First-principles data

Compound  Symmetry  System  experimental value  Theory  Remark  Surface formation energy [J m⁻²]
molybdenum mononitride(1 1 0) slab  I4/mmm  thickness t = 6.0 Å  -  PBEsol  -  2.00
RhNiAs(1 0 0) slab  P4/nmm  thickness t = 8.9 Å  -  r2SCAN  doubtful: it includes the strain energy of another functional's geometry  1.65
CuPt-ordered InGaP₂(112̄0) slab  R3m  thickness t = 4.0 Å  -  PBEsol  -  0.58
copper germanium selenide(0 1 0) slab  Cc  thickness t = 5.9 Å  -  PET-MAD-S 1.6 (machine-learned potential)  -  0.37
wolfram(1 1 1) slab  -  thickness t = 7.3 Å  W (Im-3m): mean surface energy = 2.9 J/m² (crystal-vapour)  WC  doubtful: it includes the strain energy of another functional's geometry  3.96
Hf₃ZrTi₂N₆(1 0 0) slab  C2/m  thickness t = 4.7 Å  -  SevenNet-0 (machine-learned potential)  -  2.53
L12 Ni3Pt  Pm-3m  (111) surface, 8.4 Å film  -  MEAM (force field)  -  1.61
Zn₂SeTe(112̄0) slab  P3m1  thickness t = 8.4 Å  -  LDA  doubtful: it includes the strain energy of another functional's geometry  0.43